According to PBEsol, tetragonal Zn6Te4SSe [P-4m2, tetragonal] has a harmonic average of the effective mass of holes over crystal directions of 0.198 mₑ and a ΔE_mix vs. P-4m2 Zn6S5Se and P-4m2 Zn6Te5Se of 25.49 meV/atom.

According to r²SCAN+rVV10, monoclinic Ge2Sb4SeTe7 [Cm, monoclinic] (remark: doubtful: the gap is so narrow that the bands may be inverted) has a harmonic average of the effective mass of holes over crystal directions of 0.119 mₑ.

According to PBE, triclinic Li6Sb2SeS5 [P1, triclinic] has a harmonic average of the effective mass of holes over crystal directions of 1.056 mₑ and a ΔE_mix vs. R-3 Li3SbS3 and R-3 Li3SbSe3 of 2.585 meV/atom.

According to PBE, trigonal SbPbAsO6 [P312, trigonal] has a harmonic average of the effective mass of holes over crystal directions of 0.677 mₑ, a G_VRH of 46.32 GPa, a Young's modulus (Voigt–Reuss–Hill average) of 120.4 GPa, an elastic stiffness coefficient c11 of 223.8 GPa and an elastic stiffness coefficient c12 of 103.0 GPa.

At the vdW-DF2 level, monoclinic Ni3Cl5Br [Cm, monoclinic] (remark: doubtful) shows a harmonic average of the effective mass of holes over crystal directions of 1.242 mₑ.

At the PBEsol+D3(BJ) level, monoclinic GaBAl6N8 [Pm, monoclinic] shows a harmonic average of the effective mass of holes over crystal directions of 0.833 mₑ.

According to r²SCAN+D4, a nanosheet of triclinic Cd3Br4Cl2 [P-1, triclinic] (1L) (remark: doubtful) has a harmonic average of the effective mass of holes over crystal directions of 1.441 mₑ.

According to PBEsol, triclinic ZnCd5W2N8 [P1, triclinic] has a harmonic average of the effective mass of holes over crystal directions of 1.256 mₑ and a ΔE_mix vs. Pmn21 Zn3WN4 and Pmn21 Cd3WN4 of 4.142 meV/atom.